r²SCAN run on monoclinic Ca₃Rh₂Ga₄ [C2/m] finished: elastic stiffness C11 = 78.8 GPa, elastic stiffness C12 = 46.6 GPa, elastic stiffness C13 = 39.3 GPa, elastic stiffness C22 = 133 GPa, elastic stiffness C23 = 39.2 GPa, elastic stiffness C33 = 116 GPa